Computed values

Li<sub>4</sub>ScCo<sub>3</sub>O<sub>8</sub> [R-3m] was studied in PBE+U, where its average volume per atom equals 8.7 Å³/atom. Within PBE+D3(BJ), MgSnO<sub>2</sub> [P4mm] is found to have a calculated density of 4.251 g cm⁻³, an average distance from each atom to its closest neighbor of 2.055 Å, a unit-cell parameter a of 3.865 Å, a c-axis length of 4.577 Å and an average nearest-neighbor distance at the 4-coordinate Mg site of 2.001 Å.